Simulation summary

Task: estimate the r2SCAN ΔSCF on r2SCAN+rVV10 geometries result for a surface Mo atom (bonded to H and 10 Mo, and to 2 C and Ru of the adsorbate; 0.1 Å above the adsorbate-free surface's top heavy atom) beside intact adsorbed (benzene)(1,3-cyclohexadiene)ruthenium on bare Mo(110) slab (adsorption density 0.89 nm⁻²) (remark: its lab check passed, but had no case like this; partly dissociated, with a bond stretched by over 18%).
Answer: core-level Mo 3d5/2 binding energy (from the Fermi level, calibrated to one measured line) 228.07 eV, core-level Mo 3d5/2 binding-energy shift (relative to the substrate's own line) 0.17 eV, initial-state part of the Mo 3d5/2 shift (relative to the substrate's own line) 0.27 eV and final-state (screening) part of the Mo 3d5/2 shift (relative to the substrate's own line) -0.10 eV